Simulation summary

1. tetragonal RuRhNiAl$_{3}$ (P4mm, #99): PBEsol volume 12.7 Å³ per atom